When Ge2Ru2Yb (100) (I4/mmm) (6.3 Å thick layer) is calculated with r2SCAN+SOC (remark: doubtful: the average over energy may be far from the value at the Fermi level itself, and can even change the other way), the density of states within about 0.2 eV of the Fermi level is 2.611 states/eV per atom.
We ran r2SCAN+SOC on the In_Ta defect (7-fold site) in B4Ta3 (Immm) (sublattice concentration 1/15) (remark: doubtful: it includes the strain energy of another functional's geometry) and found that its substitution energy is 4.54 eV.